At the PBEsol level, Fe2Al (P-3m1) shows a current weighted mean free path at 300 K of 15 nm and a currents spin polarisation towards the majority of 66 %.
At the PBEsol level, GdNi2B2C (I4/mmm) shows a current weighted mean free path at 300 K of 5.2 nm and a currents spin polarisation towards the majority of 14 %.
At the PBEsol level, EuAu2Ge2 (I4/mmm) shows a current weighted mean free path at 300 K of 6.3 nm and a size of the currents spin polarisation of 0.0 %.
According to PBEsol, L10 FePd (P4/mmm) has a current weighted mean free path at 300 K of 71 nm and a currents spin polarisation towards the majority of 88 %.
According to PBEsol, VPd3 (Pm-3m) has a current weighted mean free path at 300 K of 3.0 nm and a size of the currents spin polarisation of 0.0 %.
According to PBEsol, Rh2VGe (I4/mmm) has a current weighted mean free path at 300 K of 5.9 nm and a currents spin polarisation towards the majority of -40 %.
According to PBEsol, Nb2FeB2 (P4/mbm) has a current weighted mean free path at 300 K of 4.9 nm and a size of the currents spin polarisation of 0.0 %.
According to PBEsol, Ni2FeO4 (Fd-3m) has a current weighted mean free path at 300 K of 0.90 nm and a currents spin polarisation towards the majority of -100 %.
According to PBEsol, MnB4 (Pnnm) has a current weighted mean free path at 300 K of 12 nm and a size of the currents spin polarisation of 0.0 %.
At the PBEsol level, WMn2B4 (Immm) shows a current weighted mean free path at 300 K of 15 nm and a currents spin polarisation towards the majority of 38 %.
According to PBEsol, FeNi3 (Pmmn) has a current weighted mean free path at 300 K of 57 nm and a currents spin polarisation towards the majority of 95 %.
According to PBEsol, Fe5Co3 (P4/mmm) has a current weighted mean free path at 300 K of 59 nm and a currents spin polarisation towards the majority of 91 %.